compound, symmetry, theory, result
CuPdGaO4, Imma, r2SCAN meta-GGA, minimum copper–oxygen bond distance d_min 1.98 Å; minimum gallium–oxygen bond distance d_min 1.99 Å; minimum palladium–oxygen bond distance d_min 2.04 Å
orthorhombic Sr₂YGaCr₂O₇, Ima2, r²SCAN+U shifted to the HSE06 gap, long-wavelength refractive index 2.09; ion-clamped dielectric constant 4.35; index of refraction at 589 nm 2.19; Δn (long-wavelength limit) 0.176; double refraction for 589 nm light 0.302; Abbe number Vd 9.4
Ag4GaAl3, C2/m, r2SCAN meta-GGA, reflectivity at 450 nm 75 %; reflectivity at 550 nm 75 %; reflectivity at 633 nm 77 %; reflectivity at 650 nm 77 %
monoclinic Mg₆SeS₅, C2/m, r2SCAN meta-GGA, average electron effective mass 0.35 mₑ
tetragonal Sc₅Rh₄Sn, P4/mmm, r2SCAN meta-GGA, main component Vzz of the EFG tensor at Sn -17.3 ×10²¹ V/m²; tin electric field gradient (EFG) asymmetry parameter 0.00
tetragonal HfTi₄In₃, P4/mmm, r2SCAN meta-GGA, cell volume per atom 19.4 Å³/atom
hexagonal Ti₃C₂P, P6₃/mmc, r2SCAN meta-GGA, real part of the dielectric function at 633 nm 7.5; Im(ε) at 633 nm 27
tetragonal K₂NaBiO₄, I4̄, r²SCAN shifted to the HSE06 gap, n⊥c (λ = 589 nm) 1.86; refractive index at 589 nm for light polarized along c 1.83
trigonal K₃Ag₂PdF₉, P3̄m1, r2SCAN meta-GGA, ΔE(VB1–VB2) 0.00 eV
monoclinic LaInSn₂Br₈, P2/m, r²SCAN+rVV10, ΔE(VB1–VB2) 0.83 eV
monoclinic Cu₅In, C2/m, r2SCAN meta-GGA, worst-axis resistivity scaling figure of merit ρ0 × λ 8.22 ×10⁻¹⁶ Ω m²
cubic Gd₄RuCd, F4̄3m, r2SCAN meta-GGA, magnetic moment per atom 5.03 μB per atom
hexagonal ScMnP, P6̄2m, r2SCAN meta-GGA, Curie point Tc 775 K; magnetic transition temperature (MFA) 1150 K; asymptotic Curie temperature 1150 K; bandwidth of the spin-wave dispersion 394 meV
trigonal Mn₂Ga₂Si, P3̄m1, r2SCAN meta-GGA, interband contribution to ε2 at 0.5 eV 43; interband contribution to ε2 at 0.75 eV 28; interband contribution to ε2 at 1 eV 16; interband contribution to ε2 at 1.25 eV 18; interband contribution to ε2 at 1.5 eV 22; interband contribution to ε2 at 2 eV 18
monoclinic Pt₃Ag₅, C2/m, r2SCAN meta-GGA, density of states at the Fermi level with spin-orbit coupling 0.54 per eV per atom
TaMoS4, Cmm2, r²SCAN+rVV10, enthalpy of formation -1.09 eV atom⁻¹
orthorhombic CuPt₂RhO₆, Cmmm, r2SCAN meta-GGA, bulk elastic modulus 211 GPa
monoclinic Mo₂NCl₈, P2/c, r²SCAN+U+rVV10, E(VB) − E(VB−1) in the spin channel of the valence-band maximum 0.00 eV
orthorhombic ScHfZr₄, Immm, r2SCAN meta-GGA, volume-specific absorption cross-section σ_abs/V of a small sphere in H₂O (400–700 nm) 9.9 μm²/μm³; volume-specific absorption cross-section σ_abs/V of a small sphere in H₂O (700–1350 nm) 5.2 μm²/μm³
orthorhombic Sr₃Ir₄Ge₄, Immm, r2SCAN meta-GGA, Sr 4d PDOS at EF (states/eV/Sr atom) 0.26; Ir 5d PDOS at EF (states/eV/Ir atom) 0.42; Ge 4s PDOS at EF (states/eV/Ge atom) 0.031; Ge 4p PDOS at EF (states/eV/Ge atom) 0.38
orthorhombic Ba₄GaSb, Pnma, r2SCAN meta-GGA, absolute value of eQV_zz/h at the antimony nucleus 82.7 MHz; highest zero-field quadrupole resonance frequency of the Sb nuclei 24.2 MHz
Pt2HfSi, Cmcm, r2SCAN meta-GGA, interband contribution to ε2 at 0.5 eV 16; interband contribution to ε2 at 0.75 eV 12; interband contribution to ε2 at 1 eV 11; interband contribution to ε2 at 1.25 eV 10; interband contribution to ε2 at 1.5 eV 12; interband contribution to ε2 at 2 eV 18
rhombohedral La₃Ni₇Al₂, R3̄m, r2SCAN meta-GGA, worst-axis resistivity scaling figure of merit ρ0 × λ 27.4 ×10⁻¹⁶ Ω m²
monoclinic C₁₀H₁₆FeN₆O₂, Cc, r²SCAN+rVV10, 3d orbital population per Fe atom (occupied states) 6.5; occupied Fe 3d band centre relative to the VBM -1.99 eV; 2p orbital population per C atom (occupied states) 2.9; occupied C 2p band centre relative to the VBM -6.43 eV; 2p orbital population per O atom (occupied states) 4.1; occupied O 2p band centre relative to the VBM -5.77 eV
orthorhombic La₃HfN₄, Cmmm, r2SCAN meta-GGA, density of states at the Fermi level with spin-orbit coupling 0.19 per eV per atom; cohesive energy with SOC 6.17 eV atom⁻¹
rhombohedral Tl₃Sc₃PaSe₈, R3̄m, r²SCAN+rVV10, average electron effective mass 2.90 mₑ
monoclinic Na₃Pa₂NpSe₆, C2/m, HSE06 hybrid DFT, calculated VBM–CBM gap 0.25 eV
monoclinic RbCuInCl₆, C2, r²SCAN+rVV10, saturation magnetic polarisation Js 0.045 T
triclinic Ti₂Ta₂Nb₅, P1̄, r2SCAN meta-GGA, elastic stiffness C11 217 GPa; elastic stiffness C12 138 GPa; elastic stiffness C13 131 GPa; elastic stiffness C22 211 GPa; elastic stiffness C23 145 GPa; elastic stiffness C33 215 GPa
Hf3ZrSb2P2, P3m1, r2SCAN meta-GGA, average Hf Bader charge 1.63 e; average Zr Bader charge 1.57 e; average Sb Bader charge -1.28 e; average P Bader charge -1.95 e
trigonal MgMnBr₆, P3̄1m, r²SCAN+U+rVV10, conduction-band effective mass parallel to the ab plane 4.4 mₑ; electron effective mass along [001] 1.4 mₑ
triclinic VCo₄Ni₂, P1, r2SCAN meta-GGA, Co–Co nearest-neighbor distance 2.41 Å; minimum cobalt–nickel bond distance d_min 2.45 Å; minimum vanadium–nickel bond distance d_min 2.46 Å